Calculated properties

LaFe3Si2 (P6/mmm), spins ferromagnetic; r²SCAN; net magnetic moment μ: 0.9 μB per atom
Cu3Sr2O4Cl2 (I4/mmm, no. 139); PW91 (remark: doubtful); net magnetic moment μ: 0.0 μB per atom
NiPtCo6 (P-6m2, no. 187), +0.8% [0001] uniaxial strain; GGA-PBEsol; net magnetic moment μ: 1.4 μB per atom
CuNi2Co (P2/m, no. 10); DFT-LDA; net magnetic moment μ: 0.6 μB per atom